Relaxed structures from a DFT study of these cases:
- a 2-atom Mg cluster on bare β-Si3N4(0001)
- a single Mg adatom on bare β-Si3N4(0001)
- a 3-atom Mg cluster on bare β-Si3N4(0001)
- a 4-atom Mg cluster on bare β-Si3N4(0001)
- a 5-atom Mg cluster on bare β-Si3N4(0001)
- a 6-atom Mg cluster on bare β-Si3N4(0001)

They can include metastable forms and reference structures, such as a clean host or a free molecule. Learned potentials proposed many of the starting structures, and made any amorphous part.

A slab (H18Mg5N60Si45), relaxed in rev-vdW-DF2 with the first 60 atoms held:
128
Lattice="13.1581 0 0 -6.5791 11.3953 0 0 0 25.8" pbc="T T F"
H 10.907 0.976 2
H 6.859 1.36 2
H 1.971 1.461 2
H 4.328 4.775 2
H 0.28 5.159 2
H 8.55 5.26 2
H -2.251 8.573 2
H 6.859 8.957 2
H 1.971 9.058 2
H 4.547 1.866 2.36
H -0.658 2.726 2.36
H 9.269 3.005 2.36
H -2.032 5.664 2.36
H 5.922 6.525 2.36
H 2.69 6.803 2.36
H 4.547 9.463 2.36
H -0.657 10.323 2.36
H -3.889 10.601 2.36
N 8.772 0 3.197
Si 10.487 0.212 3.197
Si 7.731 1.379 3.197
Si 1.52 2.207 3.197
N -0.204 2.392 3.197
N 4.609 2.426 3.197
N 8.752 2.779 3.197
N 2.193 3.798 3.197
Si 3.908 4.011 3.197
Si 1.152 5.177 3.197
Si 8.099 6.006 3.197
N -1.97 6.225 3.197
N 6.376 6.19 3.197
N 2.173 6.577 3.197
N -4.386 7.597 3.197
Si -2.672 7.809 3.197
Si 7.731 8.975 3.197
Si 1.52 9.804 3.197
N -0.204 9.989 3.197
N 4.609 10.023 3.197
N -4.406 10.375 3.197
N 4.386 0 4.649
N 10.985 1.02 4.649
N 1.97 1.372 4.649
N 6.782 1.406 4.649
Si 5.059 1.591 4.649
Si -1.152 2.42 4.649
Si 9.251 3.586 4.649
N -2.193 3.798 4.649
N 4.406 4.818 4.649
N 0.203 5.205 4.649
N 8.549 5.171 4.649
Si -1.52 5.39 4.649
Si 5.427 6.218 4.649
Si 2.672 7.384 4.649
N 4.386 7.597 4.649
N -2.173 8.617 4.649
N 1.97 8.969 4.649
N 6.782 9.003 4.649
Si 5.059 9.188 4.649
Si -1.152 10.017 4.649
Si -3.908 11.183 4.649
Si 10.501 0.195 6.083
Si 7.742 1.391 6.087
Si 1.499 2.204 6.087
N -0.242 2.373 6.129
N 4.624 2.4 6.128
N 8.761 2.809 6.132
N 2.176 3.793 6.144
Si 3.917 3.992 6.128
Si 1.151 5.197 6.127
Si 8.082 6.033 6.071
N -2.014 6.208 6.076
N 6.351 6.192 6.12
N 2.186 6.598 6.12
N -4.396 7.623 6.147
Si -2.671 7.822 6.124
Si 7.722 9.02 6.143
Si 1.521 9.795 6.126
N -0.192 10.028 6.073
N 4.613 10.006 6.111
N -4.388 10.407 6.127
N 8.79 0 6.154
N 8.567 5.23 7.545
Si -1.553 5.431 7.545
Si -1.111 10.032 7.538
N 10.943 0.997 7.585
N 6.804 1.34 7.553
N 1.947 1.388 7.57
Si -1.164 2.387 7.633
N 4.363 4.81 7.585
N 0.193 5.287 7.566
Si 5.402 6.178 7.623
Si 2.653 7.392 7.623
N -2.03 8.535 7.566
N 1.86 8.963 7.612
N 6.818 9.073 7.61
Si 5.103 9.214 7.608
Si 5.063 1.619 7.676
Si 9.202 3.619 7.66
N -2.198 3.806 7.737
N 4.384 7.606 7.706
Si -3.942 11.169 7.658
N -2.195 11.383 7.699
Mg -0.065 7.59 8.532
Si 7.916 1.502 8.832
Si 1.403 2.412 8.816
Si 7.946 6.237 8.773
Si 3.789 11.367 8.834
N -1.834 6.246 9.035
N 1.944 6.7 9.046
N -0.277 9.916 9.034
N 4.675 2.373 9.109
N -0.24 2.49 9.079
N 8.746 2.87 9.105
Si 4.046 3.921 9.111
N 6.33 6.261 9.063
N 4.515 9.927 9.067
N -4.279 10.378 9.116
N 2.264 3.794 9.228
N -4.378 7.592 9.228
N 8.728 0.069 9.312
Si 1.124 5.186 9.255
Si -2.638 7.791 9.274
Si 7.698 9.12 9.255
Si 1.419 9.78 9.27
Mg -1.183 4.329 9.884
Mg -2.304 10.285 9.863
Mg 5.589 7.948 10.189
Mg 2.63 7.892 10.594

A slab (H18Mg6N60Si45), relaxed in r2SCAN+rVV10 with the first 60 atoms held:
129
Lattice="13.1581 0 0 -6.5791 11.3953 0 0 0 25.8" pbc="T T F"
H 10.907 0.976 2
H 6.859 1.36 2
H 1.971 1.461 2
H 4.328 4.775 2
H 0.28 5.159 2
H 8.55 5.26 2
H -2.251 8.573 2
H 6.859 8.957 2
H 1.971 9.058 2
H 4.547 1.866 2.36
H -0.658 2.726 2.36
H 9.269 3.005 2.36
H -2.032 5.664 2.36
H 5.922 6.525 2.36
H 2.69 6.803 2.36
H 4.547 9.463 2.36
H -0.657 10.323 2.36
H -3.889 10.601 2.36
N 8.772 0 3.197
Si 10.487 0.212 3.197
Si 7.731 1.379 3.197
Si 1.52 2.207 3.197
N -0.204 2.392 3.197
N 4.609 2.426 3.197
N 8.752 2.779 3.197
N 2.193 3.798 3.197
Si 3.908 4.011 3.197
Si 1.152 5.177 3.197
Si 8.099 6.006 3.197
N -1.97 6.225 3.197
N 6.376 6.19 3.197
N 2.173 6.577 3.197
N -4.386 7.597 3.197
Si -2.672 7.809 3.197
Si 7.731 8.975 3.197
Si 1.52 9.804 3.197
N -0.204 9.989 3.197
N 4.609 10.023 3.197
N -4.406 10.375 3.197
N 4.386 0 4.649
N 10.985 1.02 4.649
N 1.97 1.372 4.649
N 6.782 1.406 4.649
Si 5.059 1.591 4.649
Si -1.152 2.42 4.649
Si 9.251 3.586 4.649
N -2.193 3.798 4.649
N 4.406 4.818 4.649
N 0.203 5.205 4.649
N 8.549 5.171 4.649
Si -1.52 5.39 4.649
Si 5.427 6.218 4.649
Si 2.672 7.384 4.649
N 4.386 7.597 4.649
N -2.173 8.617 4.649
N 1.97 8.969 4.649
N 6.782 9.003 4.649
Si 5.059 9.188 4.649
Si -1.152 10.017 4.649
Si -3.908 11.183 4.649
N 8.778 0.004 6.123
Si 10.488 0.205 6.069
Si 7.733 1.392 6.121
Si 1.498 2.212 6.065
N -0.226 2.359 6.112
N 4.611 2.394 6.105
N 8.767 2.79 6.093
N 2.191 3.79 6.112
Si 3.909 3.987 6.105
Si 1.155 5.173 6.098
Si 8.094 6.018 6.104
N -1.947 6.208 6.118
N 6.359 6.218 6.102
N 2.178 6.581 6.089
N -4.384 7.608 6.123
Si -2.65 7.792 6.114
Si 7.747 8.986 6.067
Si 1.522 9.811 6.103
N -0.2 10.014 6.075
N 4.64 10.016 6.116
N -4.421 10.411 6.113
N 10.93 1.031 7.539
N 2.036 1.418 7.531
N 4.417 4.813 7.53
N 8.525 5.16 7.539
N -2.232 8.652 7.528
Si -1.113 9.96 7.525
N 6.781 1.464 7.569
Si 5.041 1.586 7.629
Si -1.141 2.408 7.645
Si 9.314 3.601 7.552
N 0.252 5.145 7.553
Si -1.465 5.427 7.645
Si 5.404 6.232 7.573
Si 2.593 7.403 7.554
N 1.951 9.008 7.55
N 6.804 8.974 7.558
Si 5.075 9.208 7.619
Si -3.93 11.202 7.601
N -2.156 3.82 7.652
N 4.352 7.615 7.732
N -2.188 11.362 7.75
Mg 6.53 3.743 8.266
Si 10.356 0 8.747
Si 1.358 2.394 8.753
Si -5.154 8.985 8.761
N 8.607 2.874 8.905
N 6.382 5.962 8.947
N -0.22 2.31 9.04
N 4.794 2.57 8.951
N -1.698 6.413 9.003
N 2.019 6.692 9.005
N -0.243 9.839 8.998
N 4.544 9.974 9.048
N -4.337 10.38 9.049
Si 1.184 5.195 9.053
Si 8.091 5.928 9.131
N 8.752 0.059 9.177
Si 7.681 1.461 9.206
N 2.204 3.772 9.201
Si 3.954 4.009 9.161
N 8.744 7.555 9.183
Si -2.621 7.828 9.169
Si 1.479 9.81 9.167
Mg 0.018 7.624 9.351
Mg -2.254 10.284 9.818
Mg 3.41 8.306 10.021
Mg 5.142 5.838 10.572
Mg 8.546 3.795 10.651

A slab (H18Mg6N60Si45, net moment 2 μB), relaxed in r2SCAN+rVV10 with the first 60 atoms held:
129
Lattice="13.1581 0 0 -6.5791 11.3953 0 0 0 25.8" pbc="T T F"
H 10.907 0.976 2
H 6.859 1.36 2
H 1.971 1.461 2
H 4.328 4.775 2
H 0.28 5.159 2
H 8.55 5.26 2
H -2.251 8.573 2
H 6.859 8.957 2
H 1.971 9.058 2
H 4.547 1.866 2.36
H -0.658 2.726 2.36
H 9.269 3.005 2.36
H -2.032 5.664 2.36
H 5.922 6.525 2.36
H 2.69 6.803 2.36
H 4.547 9.463 2.36
H -0.657 10.323 2.36
H -3.889 10.601 2.36
N 8.772 0 3.197
Si 10.487 0.212 3.197
Si 7.731 1.379 3.197
Si 1.52 2.207 3.197
N -0.204 2.392 3.197
N 4.609 2.426 3.197
N 8.752 2.779 3.197
N 2.193 3.798 3.197
Si 3.908 4.011 3.197
Si 1.152 5.177 3.197
Si 8.099 6.006 3.197
N -1.97 6.225 3.197
N 6.376 6.19 3.197
N 2.173 6.577 3.197
N -4.386 7.597 3.197
Si -2.672 7.809 3.197
Si 7.731 8.975 3.197
Si 1.52 9.804 3.197
N -0.204 9.989 3.197
N 4.609 10.023 3.197
N -4.406 10.375 3.197
N 4.386 0 4.649
N 10.985 1.02 4.649
N 1.97 1.372 4.649
N 6.782 1.406 4.649
Si 5.059 1.591 4.649
Si -1.152 2.42 4.649
Si 9.251 3.586 4.649
N -2.193 3.798 4.649
N 4.406 4.818 4.649
N 0.203 5.205 4.649
N 8.549 5.171 4.649
Si -1.52 5.39 4.649
Si 5.427 6.218 4.649
Si 2.672 7.384 4.649
N 4.386 7.597 4.649
N -2.173 8.617 4.649
N 1.97 8.969 4.649
N 6.782 9.003 4.649
Si 5.059 9.188 4.649
Si -1.152 10.017 4.649
Si -3.908 11.183 4.649
Si 7.777 1.372 6.031
N 8.812 0 6.111
Si 10.532 0.188 6.117
Si 1.494 2.216 6.064
N -0.234 2.375 6.118
N 4.634 2.399 6.126
N 8.775 2.798 6.112
N 2.188 3.783 6.114
Si 3.916 3.998 6.119
Si 1.157 5.178 6.109
Si 8.091 6.013 6.123
N -1.969 6.228 6.082
N 6.362 6.206 6.096
N 2.177 6.578 6.083
N -4.39 7.617 6.12
Si -2.673 7.819 6.111
Si 7.738 8.994 6.075
Si 1.536 9.802 6.106
N -0.193 9.998 6.068
N 4.65 9.999 6.124
N -4.403 10.414 6.121
N 6.819 1.226 7.465
N 1.982 1.41 7.55
N 4.344 4.839 7.544
Si -1.476 5.462 7.539
N -2.181 8.616 7.55
N 1.952 8.984 7.544
Si -1.09 9.973 7.53
N 10.981 0.985 7.596
Si 5.129 1.619 7.632
Si -1.168 2.382 7.619
Si 9.226 3.643 7.613
N 0.239 5.18 7.555
N 8.587 5.226 7.564
Si 5.419 6.193 7.571
Si 2.618 7.376 7.558
N 6.807 9 7.562
Si 5.061 9.193 7.642
Si -3.912 11.213 7.61
N 4.365 7.588 7.703
N 4.409 -0.001 7.761
N -2.181 3.823 7.767
Si 8.022 1.315 8.644
Si 1.395 2.444 8.757
Si -5.156 9.003 8.764
N 8.537 2.826 8.949
N -0.217 2.502 9.042
N 5.01 2.589 9.01
N 6.383 6.019 8.958
N -1.765 6.296 9.012
N 2.034 6.693 9.017
N -0.231 9.846 9.008
Si 10.602 0.118 9.112
Si 4.046 4.019 9.134
Si 1.503 9.777 9.147
N 4.551 9.914 9.076
N -4.308 10.388 9.057
N 2.301 3.759 9.204
Si 1.194 5.199 9.186
Si 8.11 5.937 9.214
N 8.758 7.587 9.181
Si -2.628 7.786 9.174
N 2.23 11.39 9.215
Mg 6.722 3.803 9.279
Mg 0.033 7.601 9.363
Mg -1.156 4.314 9.823
Mg -2.251 10.235 9.804
Mg 3.427 8.327 10.014
Mg 5.127 5.982 10.564

A slab (H18Mg6N60Si45), relaxed in r2SCAN+rVV10 with the first 60 atoms held:
129
Lattice="13.1581 0 0 -6.5791 11.3953 0 0 0 25.8" pbc="T T F"
H 10.907 0.976 2
H 6.859 1.36 2
H 1.971 1.461 2
H 4.328 4.775 2
H 0.28 5.159 2
H 8.55 5.26 2
H -2.251 8.573 2
H 6.859 8.957 2
H 1.971 9.058 2
H 4.547 1.866 2.36
H -0.658 2.726 2.36
H 9.269 3.005 2.36
H -2.032 5.664 2.36
H 5.922 6.525 2.36
H 2.69 6.803 2.36
H 4.547 9.463 2.36
H -0.657 10.323 2.36
H -3.889 10.601 2.36
N 8.772 0 3.197
Si 10.487 0.212 3.197
Si 7.731 1.379 3.197
Si 1.52 2.207 3.197
N -0.204 2.392 3.197
N 4.609 2.426 3.197
N 8.752 2.779 3.197
N 2.193 3.798 3.197
Si 3.908 4.011 3.197
Si 1.152 5.177 3.197
Si 8.099 6.006 3.197
N -1.97 6.225 3.197
N 6.376 6.19 3.197
N 2.173 6.577 3.197
N -4.386 7.597 3.197
Si -2.672 7.809 3.197
Si 7.731 8.975 3.197
Si 1.52 9.804 3.197
N -0.204 9.989 3.197
N 4.609 10.023 3.197
N -4.406 10.375 3.197
N 4.386 0 4.649
N 10.985 1.02 4.649
N 1.97 1.372 4.649
N 6.782 1.406 4.649
Si 5.059 1.591 4.649
Si -1.152 2.42 4.649
Si 9.251 3.586 4.649
N -2.193 3.798 4.649
N 4.406 4.818 4.649
N 0.203 5.205 4.649
N 8.549 5.171 4.649
Si -1.52 5.39 4.649
Si 5.427 6.218 4.649
Si 2.672 7.384 4.649
N 4.386 7.597 4.649
N -2.173 8.617 4.649
N 1.97 8.969 4.649
N 6.782 9.003 4.649
Si 5.059 9.188 4.649
Si -1.152 10.017 4.649
Si -3.908 11.183 4.649
N 8.786 0 6.116
Si 10.495 0.203 6.071
Si 7.745 1.383 6.096
Si 1.499 2.215 6.066
N -0.229 2.362 6.115
N 4.619 2.399 6.107
N 8.765 2.789 6.104
N 2.194 3.793 6.112
Si 3.915 3.993 6.111
Si 1.152 5.172 6.1
Si 8.091 6.019 6.102
N -1.946 6.205 6.121
N 6.356 6.224 6.104
N 2.175 6.582 6.09
N -4.382 7.608 6.118
Si -2.649 7.792 6.115
Si 7.749 8.986 6.067
Si 1.524 9.809 6.102
N -0.197 10.012 6.072
N 4.645 10.016 6.118
N -4.419 10.414 6.114
N 10.928 1.029 7.547
N 2.045 1.425 7.528
N 6.787 1.406 7.532
N 4.427 4.814 7.538
N 8.519 5.163 7.531
N -2.225 8.658 7.524
N 1.958 9.01 7.549
Si -1.105 9.965 7.527
Si 5.05 1.591 7.625
Si 9.285 3.603 7.58
N 0.247 5.129 7.555
Si 5.409 6.239 7.587
Si 2.593 7.401 7.553
N 6.806 8.985 7.559
Si 5.078 9.208 7.622
Si -3.925 11.208 7.601
Si -1.142 2.41 7.653
N -2.177 3.813 7.683
Si -1.471 5.423 7.653
N 4.35 7.617 7.737
N -2.182 11.368 7.752
Mg 6.538 3.81 8.3
Si 1.366 2.392 8.756
Si -5.155 9.008 8.764
Si 3.798 11.391 8.763
N -0.213 2.307 9.041
N 4.851 2.579 8.956
N 8.522 2.898 8.951
N 6.399 5.975 8.953
N -1.698 6.419 9.005
N 2.016 6.688 9.001
N -0.231 9.849 8.998
Si 7.691 1.416 9.078
Si 1.192 5.185 9.052
Si 8.121 5.947 9.138
N 4.554 9.966 9.057
N -4.336 10.403 9.054
N 8.766 0.054 9.192
N 2.222 3.765 9.202
Si 3.978 4.015 9.182
N 8.756 7.583 9.162
Si -2.617 7.84 9.161
Si 1.491 9.789 9.171
Mg 0.012 7.617 9.386
Mg -2.254 10.288 9.819
Mg 3.436 8.239 10.016
Mg 5.247 5.769 10.641
Mg 8.619 3.923 10.725

A slab (H18Mg6N60Si45, net moment 2 μB), relaxed in PBEsol with the first 60 atoms held:
129
Lattice="13.1581 0 0 -6.5791 11.3953 0 0 0 25.8" pbc="T T F"
H 10.907 0.976 2
H 6.859 1.36 2
H 1.971 1.461 2
H 4.328 4.775 2
H 0.28 5.159 2
H 8.55 5.26 2
H -2.251 8.573 2
H 6.859 8.957 2
H 1.971 9.058 2
H 4.547 1.866 2.36
H -0.658 2.726 2.36
H 9.269 3.005 2.36
H -2.032 5.664 2.36
H 5.922 6.525 2.36
H 2.69 6.803 2.36
H 4.547 9.463 2.36
H -0.657 10.323 2.36
H -3.889 10.601 2.36
N 8.772 0 3.197
Si 10.487 0.212 3.197
Si 7.731 1.379 3.197
Si 1.52 2.207 3.197
N -0.204 2.392 3.197
N 4.609 2.426 3.197
N 8.752 2.779 3.197
N 2.193 3.798 3.197
Si 3.908 4.011 3.197
Si 1.152 5.177 3.197
Si 8.099 6.006 3.197
N -1.97 6.225 3.197
N 6.376 6.19 3.197
N 2.173 6.577 3.197
N -4.386 7.597 3.197
Si -2.672 7.809 3.197
Si 7.731 8.975 3.197
Si 1.52 9.804 3.197
N -0.204 9.989 3.197
N 4.609 10.023 3.197
N -4.406 10.375 3.197
N 4.386 0 4.649
N 10.985 1.02 4.649
N 1.97 1.372 4.649
N 6.782 1.406 4.649
Si 5.059 1.591 4.649
Si -1.152 2.42 4.649
Si 9.251 3.586 4.649
N -2.193 3.798 4.649
N 4.406 4.818 4.649
N 0.203 5.205 4.649
N 8.549 5.171 4.649
Si -1.52 5.39 4.649
Si 5.427 6.218 4.649
Si 2.672 7.384 4.649
N 4.386 7.597 4.649
N -2.173 8.617 4.649
N 1.97 8.969 4.649
N 6.782 9.003 4.649
Si 5.059 9.188 4.649
Si -1.152 10.017 4.649
Si -3.908 11.183 4.649
Si 7.772 1.371 6.039
N 8.811 0 6.13
Si 10.533 0.192 6.125
Si 1.498 2.212 6.072
N -0.233 2.373 6.125
N 4.634 2.4 6.133
N 8.775 2.797 6.119
N 2.187 3.783 6.126
Si 3.916 4.002 6.126
Si 1.152 5.176 6.116
Si 8.097 6.01 6.129
N -1.969 6.23 6.087
N 6.365 6.206 6.102
N 2.177 6.576 6.09
N -4.388 7.618 6.132
Si -2.67 7.825 6.12
Si 7.734 8.992 6.082
Si 1.54 9.797 6.115
N -0.191 9.998 6.073
N 4.647 9.998 6.131
N -4.402 10.412 6.127
N 6.812 1.218 7.477
Si -1.08 9.981 7.546
N 10.979 0.988 7.609
N 1.987 1.405 7.558
Si 5.12 1.624 7.648
Si -1.161 2.384 7.63
Si 9.231 3.636 7.622
N 4.339 4.845 7.557
N 0.237 5.183 7.571
N 8.6 5.227 7.574
Si -1.484 5.464 7.553
Si 5.43 6.194 7.586
Si 2.622 7.364 7.575
N -2.175 8.617 7.567
N 1.954 8.978 7.56
N 6.802 8.997 7.571
Si -3.911 11.203 7.623
N 4.369 7.586 7.722
Si 5.054 9.196 7.655
N -2.177 3.823 7.779
N -2.168 11.394 7.781
Si 8.04 1.308 8.642
Si 1.395 2.449 8.763
Si -5.151 8.994 8.771
N 5.008 2.591 9.035
N 8.548 2.828 8.973
N 6.395 6.001 8.979
N -1.767 6.296 9.038
N 2.033 6.691 9.045
N -0.224 9.842 9.034
Si 10.611 0.125 9.135
N -0.222 2.494 9.07
Si 4.046 4.03 9.149
N 4.552 9.91 9.104
N -4.307 10.387 9.082
N 2.301 3.761 9.237
Si 1.179 5.192 9.207
Si 8.132 5.915 9.232
N 8.76 7.578 9.213
Si -2.626 7.799 9.194
Si 1.52 9.767 9.17
Mg 6.722 3.791 9.281
Mg 0.033 7.602 9.326
N 2.237 11.388 9.257
Mg -1.162 4.311 9.843
Mg -2.247 10.236 9.826
Mg 3.433 8.316 10.045
Mg 5.125 5.983 10.585

A slab (H18Mg6N60Si45, net moment 2 μB), relaxed in rev-vdW-DF2 with the first 60 atoms held:
129
Lattice="13.1581 0 0 -6.5791 11.3953 0 0 0 25.8" pbc="T T F"
H 10.907 0.976 2
H 6.859 1.36 2
H 1.971 1.461 2
H 4.328 4.775 2
H 0.28 5.159 2
H 8.55 5.26 2
H -2.251 8.573 2
H 6.859 8.957 2
H 1.971 9.058 2
H 4.547 1.866 2.36
H -0.658 2.726 2.36
H 9.269 3.005 2.36
H -2.032 5.664 2.36
H 5.922 6.525 2.36
H 2.69 6.803 2.36
H 4.547 9.463 2.36
H -0.657 10.323 2.36
H -3.889 10.601 2.36
N 8.772 0 3.197
Si 10.487 0.212 3.197
Si 7.731 1.379 3.197
Si 1.52 2.207 3.197
N -0.204 2.392 3.197
N 4.609 2.426 3.197
N 8.752 2.779 3.197
N 2.193 3.798 3.197
Si 3.908 4.011 3.197
Si 1.152 5.177 3.197
Si 8.099 6.006 3.197
N -1.97 6.225 3.197
N 6.376 6.19 3.197
N 2.173 6.577 3.197
N -4.386 7.597 3.197
Si -2.672 7.809 3.197
Si 7.731 8.975 3.197
Si 1.52 9.804 3.197
N -0.204 9.989 3.197
N 4.609 10.023 3.197
N -4.406 10.375 3.197
N 4.386 0 4.649
N 10.985 1.02 4.649
N 1.97 1.372 4.649
N 6.782 1.406 4.649
Si 5.059 1.591 4.649
Si -1.152 2.42 4.649
Si 9.251 3.586 4.649
N -2.193 3.798 4.649
N 4.406 4.818 4.649
N 0.203 5.205 4.649
N 8.549 5.171 4.649
Si -1.52 5.39 4.649
Si 5.427 6.218 4.649
Si 2.672 7.384 4.649
N 4.386 7.597 4.649
N -2.173 8.617 4.649
N 1.97 8.969 4.649
N 6.782 9.003 4.649
Si 5.059 9.188 4.649
Si -1.152 10.017 4.649
Si -3.908 11.183 4.649
Si 7.771 1.371 6.045
Si 10.533 0.191 6.131
Si 1.496 2.214 6.077
N -0.236 2.377 6.13
N 4.636 2.4 6.139
N 8.774 2.799 6.125
N 2.187 3.784 6.128
Si 3.917 4.003 6.133
Si 1.151 5.179 6.123
Si 8.095 6.009 6.136
N -1.968 6.227 6.094
N 6.361 6.201 6.111
N 2.178 6.579 6.096
N -4.389 7.617 6.134
Si -2.669 7.824 6.125
Si 7.734 8.992 6.088
Si 1.538 9.794 6.122
N -0.195 9.997 6.08
N 4.646 9.996 6.136
N -4.4 10.412 6.132
N 2.232 11.393 6.13
N 6.816 1.219 7.488
N 10.981 0.984 7.619
N 1.984 1.407 7.566
Si -1.164 2.382 7.639
Si 9.226 3.641 7.631
N 4.337 4.838 7.573
N 0.236 5.185 7.582
N 8.596 5.232 7.587
Si -1.485 5.465 7.566
Si 5.431 6.186 7.602
Si 2.623 7.363 7.587
N -2.177 8.616 7.576
N 1.951 8.978 7.573
N 6.802 9.001 7.579
Si -1.084 9.98 7.558
Si -3.915 11.206 7.632
Si 5.124 1.625 7.659
N 4.37 7.583 7.731
Si 5.055 9.195 7.664
N 4.409 0 7.791
N -2.18 3.823 7.792
Si 8.028 1.311 8.673
Si 1.393 2.42 8.8
Si -5.176 9.011 8.806
N 8.544 2.831 8.988
N 6.386 5.995 9.009
N -0.224 9.841 9.048
N -0.227 2.49 9.084
N 5.013 2.588 9.054
N -1.769 6.304 9.052
N 2.031 6.686 9.06
N 4.559 9.909 9.119
N -4.316 10.401 9.098
Si 10.625 0.129 9.16
Si 4.04 4.023 9.173
Si 1.176 5.185 9.229
N 8.748 7.593 9.226
Si -2.634 7.808 9.216
Si 1.521 9.771 9.194
N 2.295 3.746 9.25
Mg 6.723 3.791 9.324
Si 8.13 5.924 9.26
Mg 0.031 7.602 9.313
N 2.242 11.392 9.268
Mg -1.177 4.311 9.886
Mg -2.246 10.255 9.869
Mg 3.432 8.326 10.092
Mg 5.104 5.986 10.623

A slab (H18Mg6N60Si45), relaxed in PBEsol with the first 60 atoms held:
129
Lattice="13.1581 0 0 -6.5791 11.3953 0 0 0 25.8" pbc="T T F"
H 10.907 0.976 2
H 6.859 1.36 2
H 1.971 1.461 2
H 4.328 4.775 2
H 0.28 5.159 2
H 8.55 5.26 2
H -2.251 8.573 2
H 6.859 8.957 2
H 1.971 9.058 2
H 4.547 1.866 2.36
H -0.658 2.726 2.36
H 9.269 3.005 2.36
H -2.032 5.664 2.36
H 5.922 6.525 2.36
H 2.69 6.803 2.36
H 4.547 9.463 2.36
H -0.657 10.323 2.36
H -3.889 10.601 2.36
N 8.772 0 3.197
Si 10.487 0.212 3.197
Si 7.731 1.379 3.197
Si 1.52 2.207 3.197
N -0.204 2.392 3.197
N 4.609 2.426 3.197
N 8.752 2.779 3.197
N 2.193 3.798 3.197
Si 3.908 4.011 3.197
Si 1.152 5.177 3.197
Si 8.099 6.006 3.197
N -1.97 6.225 3.197
N 6.376 6.19 3.197
N 2.173 6.577 3.197
N -4.386 7.597 3.197
Si -2.672 7.809 3.197
Si 7.731 8.975 3.197
Si 1.52 9.804 3.197
N -0.204 9.989 3.197
N 4.609 10.023 3.197
N -4.406 10.375 3.197
N 4.386 0 4.649
N 10.985 1.02 4.649
N 1.97 1.372 4.649
N 6.782 1.406 4.649
Si 5.059 1.591 4.649
Si -1.152 2.42 4.649
Si 9.251 3.586 4.649
N -2.193 3.798 4.649
N 4.406 4.818 4.649
N 0.203 5.205 4.649
N 8.549 5.171 4.649
Si -1.52 5.39 4.649
Si 5.427 6.218 4.649
Si 2.672 7.384 4.649
N 4.386 7.597 4.649
N -2.173 8.617 4.649
N 1.97 8.969 4.649
N 6.782 9.003 4.649
Si 5.059 9.188 4.649
Si -1.152 10.017 4.649
Si -3.908 11.183 4.649
N 8.778 0.003 6.136
Si 10.489 0.211 6.078
Si 7.726 1.389 6.132
Si 1.502 2.209 6.073
N -0.225 2.358 6.118
N 4.611 2.397 6.111
N 8.764 2.788 6.096
N 2.19 3.79 6.124
Si 3.91 3.993 6.112
Si 1.151 5.172 6.106
Si 8.1 6.014 6.113
N -1.946 6.21 6.125
N 6.362 6.216 6.107
N 2.179 6.581 6.096
N -4.383 7.608 6.138
Si -2.649 7.798 6.122
Si 7.741 8.983 6.076
Si 1.526 9.807 6.112
N -0.199 10.014 6.081
N 4.637 10.016 6.123
N -4.427 10.413 6.119
N 10.928 1.043 7.55
N 2.047 1.418 7.542
N 4.413 4.822 7.543
N -2.231 8.652 7.545
Si -1.108 9.965 7.542
N 6.776 1.456 7.586
Si 5.032 1.591 7.641
Si 9.318 3.589 7.561
N 0.25 5.146 7.568
N 8.532 5.155 7.554
Si 5.41 6.241 7.583
Si 2.594 7.395 7.571
N 1.946 9.004 7.569
N 6.798 8.97 7.57
Si 5.066 9.218 7.635
Si -3.93 11.191 7.614
Si -1.13 2.414 7.658
N -2.15 3.823 7.661
Si -1.47 5.433 7.658
N 4.35 7.619 7.747
N -2.189 11.361 7.771
Mg 6.534 3.752 8.271
Si 10.337 0.007 8.755
Si 1.362 2.403 8.761
Si -5.151 8.975 8.773
N 8.606 2.872 8.919
N 4.802 2.575 8.975
N 6.383 5.957 8.963
N -1.695 6.412 9.031
N 2.024 6.69 9.036
N -0.244 9.838 9.027
N -0.221 2.323 9.069
Si 1.169 5.191 9.081
Si 8.095 5.916 9.149
N 4.536 9.979 9.074
N -4.338 10.38 9.075
N 8.736 0.068 9.218
Si 7.65 1.469 9.239
N 2.211 3.777 9.236
Si 3.961 4.024 9.173
N 8.748 7.545 9.225
Si -2.618 7.839 9.192
Si 1.487 9.807 9.189
Mg 0.022 7.627 9.347
Mg -2.253 10.287 9.84
Mg 3.408 8.297 10.045
Mg 5.142 5.846 10.597
Mg 8.462 3.77 10.674
